Simulation summary

La$_3$Ir$_2$Ga$_4$ (C2/m, No. 12) by r2SCAN => spectral width of the hyperbolic regime 0.00 eV, average imaginary part of the interband relative permittivity (800–2500 nm) 36
Cu$_2$ZnAsS$_4$ (I$\bar{4}$2m, No. 121) by r2SCAN => spectral width of the hyperbolic regime 0.12 eV, average imaginary part of the interband relative permittivity (800–2500 nm) 4.4
CaY3Ag4 (P4/mmm) by r2SCAN => spectral width of the hyperbolic regime 0.00 eV, average imaginary part of the interband relative permittivity (800–2500 nm) 29
Ca$_6$Ag$_5$Ge (Cmmm, No. 65) by r2SCAN => spectral width of the hyperbolic regime 0.00 eV, average imaginary part of the interband relative permittivity (800–2500 nm) 37
Dy$_2$Au$_2$In (P4/mbm, No. 127) by r2SCAN => spectral width of the hyperbolic regime 0.00 eV, average imaginary part of the interband relative permittivity (800–2500 nm) 39
Y3Cu9Zn2 (Immm) by r2SCAN => spectral width of the hyperbolic regime 0.00 eV, average imaginary part of the interband relative permittivity (800–2500 nm) 49
Sc$_2$Au$_3$Zn (P$\bar{3}$m1, No. 164) by r2SCAN => spectral width of the hyperbolic regime 0.00 eV, average imaginary part of the interband relative permittivity (800–2500 nm) 44
Tl$_3$Au$_2$Br$_7$ (I4/mmm, No. 139) by r2SCAN+rVV10 => spectral width of the hyperbolic regime 0.74 eV, average imaginary part of the interband relative permittivity (800–2500 nm) 7.1
SrPd2AuGe (P4/nmm) by r2SCAN => spectral width of the hyperbolic regime 0.00 eV, average imaginary part of the interband relative permittivity (800–2500 nm) 29
RhPtZn3Sn2 (P63/mmc) by r2SCAN => spectral width of the hyperbolic regime 0.00 eV, average imaginary part of the interband relative permittivity (800–2500 nm) 29
Hf4C2SeS (P-6m2) by r2SCAN => spectral width of the hyperbolic regime 0.00 eV, average imaginary part of the interband relative permittivity (800–2500 nm) 31
Mg$_3$PdAg$_2$ (P$\bar{3}$m1, No. 164) by r2SCAN => spectral width of the hyperbolic regime 0.00 eV, average imaginary part of the interband relative permittivity (800–2500 nm) 13
Sr$_2$Ag$_3$Al$_4$Si (P$\bar{4}$m2, No. 115) by r2SCAN => spectral width of the hyperbolic regime 0.00 eV, average imaginary part of the interband relative permittivity (800–2500 nm) 34